## SiO$_{2}$ (amorphous), one Xe atom, at one cell's limiting aperture, a ring window of 7 Si and 7 O atoms, centered 2.19 Å from the closest atom of the undeformed glass, nearest contact Xe–O 2.71 Å
PBE0-D3(BJ) on r²SCAN+rVV10 geometries results
remark: not checked against measurements; a learned potential made the glass
barrier to permeation (highest point of the easiest path through the glass, relative to the free gas): 2.59 eV
barrier to diffusion (highest point of the easiest path through the glass, relative to the lowest site): 2.64 eV